Simulation summary

Within DFT (r2SCAN), S substituting for Si at the (211) twin boundary in C11b MoSi2 (substituting for Si 3.4 Å from the boundary plane, one solute atom per 0.85 nm²) (remark: not checked against measurements) is found to have a segregation energy E_seg (zero: solute substituting in bulk MoSi2, negative: bound) of -0.18 eV.